{"formula": "Cu3Ge", "sg": "P63/mmc", "xc": "PBEsol", "heat of formation [eV per atom]": -0.03}
{"formula": "B33 HfPt", "case": "(111) facet", "xc": "r2SCAN", "Ead of O using r²SCAN [eV]": -2.186}
{"formula": "PdCrTe4", "sg": "P2/m", "xc": "r2SCAN", "maximum local moment m_max [μB]": 3.04, "magnetic polarization J [T]": 0.00, "magnitude of the spin polarisation P at the Fermi energy [%]": 0.00, "lowest energy among non-FM spin configurations, referenced to FM [meV per magnetic atom]": -22}
{"formula": "Hf6C5", "sg": "C2/m", "case": "interstitial Br", "xc": "r2SCAN", "binding energy of a single interstitial Br atom [eV]": -1.10, "relaxation volume of one Br interstitial [Å³]": 15.7, "change in the cell's net magnetic moment due to a single bromine interstitial [μB]": 0.00}
{"formula": "Y7Cu3Te12", "sg": "P1, No. 1", "xc": "r2SCAN", "ρ [g/cm^3]": 5.65, "signed distance to the hull of all other phases (positive above) [meV atom⁻¹]": 17, "crystal binding energy relative to isolated atoms [eV per atom]": 4.43}
{"formula": "ScZr4N4", "sg": "I4/m, No. 87", "case": "(001) facet", "xc": "r2SCAN", "work function Φ [eV]": 2.60}
{"formula": "hexagonal ZrP", "sg": "P63/mmc, No. 194", "case": "(10-10) facet", "xc": "r2SCAN", "work function Φ [eV]": 4.05}
{"formula": "Co2RuSn", "sg": "Fm-3m, No. 225", "case": "(221) facet", "xc": "r2SCAN", "γ_surf [J/m²]": 1.56}
{"formula": "PdInSb", "sg": "P42/mmc, No. 131", "case": "(201) facet", "xc": "r2SCAN", "γ_surf [J/m²]": 0.60}
{"formula": "IrPt", "sg": "R-3m, No. 166", "xc": "r²SCAN+D4", "ρ [g/cm^3]": 21.96, "signed distance to the hull of all other phases (positive above) [meV atom⁻¹]": 25, "electronic density of states at the Fermi level N(EF) [per eV per atom]": 1.23}
{"formula": "Mo2NiSb", "sg": "C2/m, No. 12", "case": "(110) facet", "xc": "r2SCAN", "Ead of O using r²SCAN [eV]": -0.78}
{"formula": "Ca2Pd3Cu", "sg": "R-3m, No. 166", "xc": "r2SCAN", "heat of formation [eV per atom]": -0.63}
{"formula": "Cu2InAlTe4", "sg": "I-4, No. 82", "xc": "DD-r²SCANH with spin-orbit coupling", "calculated E_gap [eV]": 1.35}
{"formula": "ZnSnBiAs", "sg": "R3m", "xc": "r²SCAN+rVV10", "B0 [GPa]": 50}
{"formula": "Ca2Pd2Bi", "sg": "Fdd2, No. 43", "case": "elements: metals", "xc": "r2SCAN", "formation energy E_f of the most favorable swap defect between two different elements [eV]": 0.37}
{"formula": "PdHf14ZrO32", "sg": "P1, No. 1", "xc": "HSE06", "calculated E_gap [eV]": 3.27}